DFT results

Formula & Space group & System & Method & Remark & Calculated smallest direct gap [eV] & lab value \\
\hline
In$_3$Al$_2$P$_2$Sb$_3$ & R3m, no. 160 & - & r²SCAN+SOC & doubtful: the gap is so narrow that the bands may be crossed or inverted & 0.019 & - \\
Rb2TiCl2Br4 & C2/m & - & HISS & - & 3.296 & - \\
ordered GaAs$_{0.5}$Sb$_{0.5}$ & Cm, no. 8 & +3% uniaxial strain along [100] & DFT-r2SCAN & - & 0.175 & unstrained GaAs0.5Sb0.5 (alloy, F-43m): band gap 0.81 eV \\
ordered AlP$_{0.5}$As$_{0.5}$ & I-42d, no. 122 & - & PBE0 & - & 2.807 & - \\
SnPb2SiO8 & Immm & on the lattice of SnGe2SiO8 & DSH & - & 5.118 & - \\
magnesium zinc selenide MgZn$_2$Se$_3$ & Cmc2$_1$, no. 36 & - & DSH & - & 3.514 & - \\
SrAl4O7 & C2/c & -2% uniaxial strain along [010] & r²SCAN+D4 & - & 4.588 & SrAl4O7 (C2/c): optical gap 5.11 eV (powder, doped with 15% Dy3+, combustion synthesis, UV absorption) \\
pyrite-type ZnO$_2$ & - & +2% biaxial strain in the (001) plane & RS-DDH & - & 5.428 & - \\
zinc telluride ZnTe & P6$_4$22, no. 181 & -2.4% biaxial strain in the (11-20) plane & DFT-PBEsol & - & 0.383 & unstrained ZnTe (sphalerite, F-43m): band gap 2.2 eV \\
Sr$_2$ScSbO$_6$ & I4/m, no. 87 & +1.6% biaxial strain in the (110) plane & DFT (LDA) & - & 3.541 & - \\
cesium sodium cadmium telluride CsNaCdTe$_2$ & I-4m2, no. 119 & - & DFT-HSE06 & - & 1.984 & - \\
LiZrPdAl intermetallic & F-43m, no. 216 & - & PBE0 & - & 2.103 & - \\
HfTiSi$_2$S$_8$ & I-4m2, no. 119 & -2.25% uniaxial strain along [100], other dimensions held & DFT-HSE06 & - & 2.071 & - \\
InAl$_2$AsP$_2$ & P3m1, no. 156 & - & PBE0 & - & 3.161 & - \\
barium iridium rhodium oxide BaIrRhO$_6$ & P312, no. 149 & -0.5% uniaxial strain along [0001] & HISS+SOC & doubtful & 0.482 & - \\
NbOsBi & F-43m & - & DFT (LDA) & - & 1.314 & - \\